Simulation summary

We ran DFT-r2SCAN on TmNiGa4 (space group Cmcm) and found that its hyperbolic spectral bandwidth Δ(ħω) is 0.00 eV and its average interband ε₂ between 800 and 2500 nm is 43. When AgMgLa (space group P-6m2) is calculated with DFT-r2SCAN, the hyperbolic spectral bandwidth Δ(ħω) is 0.00 eV and the average interband ε₂ between 800 and 2500 nm is 54.